Simulation summary

Au7PS6 (P213); r2SCAN meta-GGA; density: 7.89 g/cm³; energy above competing phases: 74 meV/atom; cohesive energy: 3.29 eV/atom
Sc4GeTe4 (R-3m); r2SCAN meta-GGA; density: 5.05 g/cm³; energy above competing phases: 49 meV/atom; cohesive energy: 4.52 eV/atom; states at Fermi level: 0.09 per eV per atom
TaFe (R-3m); r2SCAN meta-GGA; density: 13.51 g/cm³; energy above competing phases: 1 meV/atom; cohesive energy: 6.40 eV/atom; states at Fermi level: 0.77 per eV per atom
Zn8Ga15RuO32 (R-3m); r²SCANh; density: 6.29 g/cm³; energy above competing phases: 6 meV/atom